We ran harmonic transition-state theory on rev-vdW-DF2 on C2H5* + O* → CH3CH* + OH* on Ru(10-11) (remark: this method missed its lab check on barriers) and found that its log10 of the forward rate constant in s⁻¹ (200 °C, per site at unit coverages) is 1.7, its log10 of the forward rate constant in s⁻¹ (300 °C, per site at unit coverages) is 3.7, its log10 of the forward rate constant in s⁻¹ (400 °C, per site at unit coverages) is 5.2 and its log10 of the backward rate constant in s⁻¹ (300 °C, per site at unit coverages) is 3.9.
We ran harmonic transition-state theory on rev-vdW-DF2 on the reaction MoF6* + Si* → MoF5* + SiF* on Mo(110) precovered with 10.7 Si per nm² (1.12 nm² cell) (remark: this method missed its lab check on clean surfaces' barriers; the surface itself rearranges; an adsorbed state may be short-lived; only an estimate, as no saddle converged; may be too fast, as any rise to the separated fragments isn't counted; further bonds break past the saddle) and found that its log10 of the forward rate constant in s⁻¹ (200 °C, per site at unit coverages) is 6.7, its log10 of the forward rate constant in s⁻¹ (300 °C, per site at unit coverages) is 7.7 and its log10 of the forward rate constant in s⁻¹ (400 °C, per site at unit coverages) is 8.5.